Task: estimate the PBE+rVV10L result for GaIn$_2$AlP$_3$As [Cm, monoclinic] (remark: doubtful: it includes the strain energy of another functional's geometry).
Answer: energy of mixing from In3GaP3As and Al3GaP3As in the Cm structure -0.569 meV/atom

Task: estimate the HSE06+D3(BJ) result for monoclinic ordered Al₀.₅In₀.₂₅Ga₀.₂₅P₀.₇₅As₀.₂₅ [Cm] (remark: doubtful: it includes the strain energy of another functional's geometry).
Answer: energy of mixing from In3GaP3As and Al3GaP3As in the Cm structure 9.099 meV/atom